DFT results

SiF3* on Si-precovered Ir(211), 16.4 Si nm⁻², surface cell area 1.09 nm² by RPBE//rev-vdW-DF2 (remark: the same calculation in rev-vdW-DF2 missed its lab check on clean surfaces; the surface itself rearranges; the layer rearranges into a lower form than its reference; the layer is metastable) → formation energy referenced to gas-phase HF, SiH4 and H2 -3.80 eV, ΔE_ads relative to the clean surface (positive = weaker adsorption) 0.58 eV
InGaZnO4 (amorphous, low density, 4.75 g/cm³), Ga atom (neighbours O at 1.83, 1.89 and 1.90 Å; H at 1.55 Å; nearest metal Zn at 3.06 Å; 1.55 Å from the defect) at interstitial H (charge -1; as H on metal; nearest metals Ga at 1.6 Å, In at 2.9 Å, Zn at 2.9 Å, In at 3.1 Å and Zn at 3.1 Å) by DFT (r2SCAN) (remark: such values missed their lab check; a learned potential made the glass; the structure isn't a minimum in HSE06; usually not the lowest form at this charge; includes a lasting rearrangement of the glass) → ⁷¹Ga quadrupole coupling C_Q (eQV_zz/h) -25.9 MHz, electric field gradient asymmetry parameter 0.36
ZrSiO4 (I41/amd), interstitial H, with the pure elements as reservoirs by r2SCAN with HSE06 band edges (remark: a lower state may be missing; not checked against measurements) → formation energy (EF = Eg/2) 0.60 eV, energetically most favorable charge state, Fermi level halfway between VBM and CBM 1 e
m-hafnium oxide, interstitial Rh (Rh_i), spin state with total moment 0 μB for defect charge +3 and 1 μB for defect charge +2 by DD-r2SCAN + one-dimensional multiphonon theory with HSE06 coupling (remark: a lower electronic state was found; the host also self-traps holes; the repulsion is overstated; depends on where the coupling is taken; such values missed their lab check badly, and real capture can be far faster) → hole trapping cross-section at 300 K, direct multiphonon mechanism, trap charge +2 before capture 6.4e-22 cm²
gaseous TaCl3(OEt)⁻, singlet, anion of: trichloro(ethoxo)tantalum by ωB97X-D3(BJ) → maximum Cl-Ta-O angle 174 deg
gaseous Al(O2CH)⁺, doublet, cation of: (formato)aluminium by ωB97X-D3(BJ) → center–ligand internuclear distance R(Al–O) 1.851 Å, angle subtended at Al by two O atoms 72 deg
gas-phase dissociative electron attachment e⁻ + CH2=CMeCOOMe → CH3C(CH2)CO + OCH3⁻, parent molecule: methyl methacrylate by B2GP-PLYP-D3(BJ)//ωB97X-D3(BJ) (remark: not checked against measurements) → 0 K thermochemical threshold energy 2.62 eV
reaction SiH3SiH* → SiH3* + SiH* on Ni-terminated δ-Ni2Si(100) (axes b < a < c) by harmonic transition-state theory on r2SCAN+rVV10//rev-vdW-DF2 (remark: the same calculation in rev-vdW-DF2 missed its lab check on barriers) → decadic logarithm of the forward rate coefficient in s⁻¹ at 200 °C 8.7, decadic logarithm of the forward rate coefficient in s⁻¹ at 300 °C 9.3, decadic logarithm of the forward rate coefficient in s⁻¹ at 400 °C 9.8, lg(k_rev/s⁻¹) at 300 °C, site-normalised, unit coverages 5.1
reaction MoCl4(gas) + 4/3 NH3(gas) ⟶ Mo(solid) + 2/3 N2(gas) + 4 HCl(gas) by r2SCAN+rVV10//rev-vdW-DF2 (remark: this method missed its lab check, putting depositions too far uphill) → reaction energy without zero-point or thermal corrections 2.16 eV, Gibbs free energy of reaction at 200 °C and 1 bar partial pressure of each gas 0.45 eV, Gibbs free energy of reaction at 300 °C and 1 bar partial pressure of each gas 0.18 eV, Gibbs free energy of reaction at 400 °C and 1 bar partial pressure of each gas -0.10 eV
WSi2 (tungsten disilicide) (I4/mmm, #139), C11b-type structure, isotropic in-plane tensile strain in (100), perpendicular lattice spacing optimized by DFT (r2SCAN) (remark: past the first instability in r2SCAN) → perpendicular strain ε⊥ at an in-plane biaxial strain of 10% -4.9 %, perpendicular strain ε⊥ at an in-plane biaxial strain of 11.4% -5.9 %, perpendicular strain ε⊥ at an in-plane biaxial strain of 12% -6.3 %, perpendicular strain ε⊥ at an in-plane biaxial strain of 13% -7.3 %, perpendicular strain ε⊥ at an in-plane biaxial strain of 14% -9.7 %
methylated a-SiO2 representing SiOCH, with surface densities of 2.8 nm⁻² for Si-CH3 and 1.4 nm⁻² for OH, reaction O-H* + Mo(NtBu)2(NMe2)2 → O-Mo(NtBu)2(NMe2)* + HNMe2 (Mo(NtBu)2(NMe2)2 = bis(tert-butylimido)bis(dimethylamido)molybdenum), 10 Pa gas pressure, 1.45 nm² cell by transition-state theory on r2SCAN+rVV10 (remark: not checked against measurements; one patch of a glass that a learned potential made; the slab may have a lower form) → Arrhenius activation energy for desorption of the gaseous product at 250 °C 0.73 eV, log10 of the attempt frequency for desorption of the volatile product in s⁻¹ at 250 °C 18.2, log10(k_des/s⁻¹) of the gaseous product at 250 °C 11.2
gas-phase reaction BH2OC(CF3)(CHC(CF3)(O)) → BHOC(CF3)(CHC(CF3)(O)) + H by rev-vdW-DF2//PBE0-D3(BJ) (remark: not checked against measurements) → heat of reaction, ΔH, at 298 K 196.5 kJ/mol
(110) surface of ZnF2, ligand transfer F* + SiCl2(CH3)2 → Cl* + SiFCl(CH3)2, which hands Cl to a top Zn atom (originally bonded to 5 F), 1.65 nm² surface cell by r2SCAN+rVV10 → d(Cl–Zn) of the new bond in the product 2.55 Å
Si substituting for Ni at the Σ5 (310)[001] symmetric tilt grain boundary in CsCl-type NiAl, 1.29 solute atoms per nm² by RPBE (remark: not checked against measurements) → most-stable-site segregation energy, bulk NiAl same-site reference, negative when bound -1.38 eV
HfCl4⁻ + PH3 channel of dissociative attachment to HfCl4(PH3) in the gas phase by ωB97M-V//ωB97X-D3(BJ) (remark: not checked against measurements) → 0 K thermochemical threshold energy -0.80 eV
Ta3Si (P42/n) by optB88-vdW//rev-vdW-DF2 → ΔHf -0.37 eV/atom [observed: formation enthalpy -37 kcal/mol (298 K)]